{"formula": "K2Sb2(SO4)F6", "sg": "P21/c, #14", "xc": "r²SCAN", "closest S–O contact distance [Å]": 1.48, "closest Sb–F contact distance [Å]": 1.94, "closest K–F contact distance [Å]": 2.68}
{"formula": "Ca2PtCu3Sn4", "sg": "P-4m2, #115", "xc": "r²SCAN", "closest Cu–Sn contact distance [Å]": 2.52, "closest Pt–Sn contact distance [Å]": 2.63, "closest Ca–Sn contact distance [Å]": 3.37}
{"formula": "Ni3RhSi4", "sg": "Pm", "xc": "r²SCAN", "closest Ni–Si contact distance [Å]": 2.27, "closest Rh–Si contact distance [Å]": 2.33}
{"formula": "Ca2MnPd4Ge3", "sg": "P-4m2, #115", "xc": "r²SCAN", "closest Pd–Ge contact distance [Å]": 2.44, "closest Mn–Pd contact distance [Å]": 2.57, "closest Ca–Pd contact distance [Å]": 3.22}
{"formula": "L21 Au2MnAl", "xc": "r²SCAN", "closest Au–Al contact distance [Å]": 2.76, "closest Au–Mn contact distance [Å]": 2.76}
{"formula": "MgRhSi", "sg": "Pnma, #62", "xc": "r²SCAN", "closest Rh–Si contact distance [Å]": 2.38, "closest Mg–Si contact distance [Å]": 2.76}
{"formula": "MgMn2Pd5", "sg": "I4/mmm, #139", "xc": "r²SCAN", "closest Mn–Pd contact distance [Å]": 2.66, "closest Mg–Pd contact distance [Å]": 2.79, "minimum Pd–Pd interatomic distance [Å]": 2.79}
{"formula": "La6ZrO12", "sg": "R-3, #148", "xc": "r²SCAN", "closest Zr–O contact distance [Å]": 2.14, "closest La–O contact distance [Å]": 2.38}
{"formula": "CePdSn", "sg": "P-62m", "xc": "r²SCAN", "closest Pd–Sn contact distance [Å]": 2.82, "closest Ce–Pd contact distance [Å]": 3.10}
{"formula": "KCu2SnF8", "sg": "P-1, #2", "xc": "r²SCAN+U", "closest Cu–F contact distance [Å]": 1.95, "closest Sn–F contact distance [Å]": 1.97, "closest K–F contact distance [Å]": 2.69}
{"formula": "Mg8RuIr2", "sg": "Immm", "xc": "r²SCAN", "closest Mg–Ir contact distance [Å]": 2.72, "minimum Mg–Mg interatomic distance [Å]": 2.72, "closest Mg–Ru contact distance [Å]": 2.79}
{"formula": "NaLa2PaO6", "sg": "R3, #146", "xc": "r²SCAN", "closest Pa–O contact distance [Å]": 2.18, "closest La–O contact distance [Å]": 2.37, "closest Na–O contact distance [Å]": 2.45}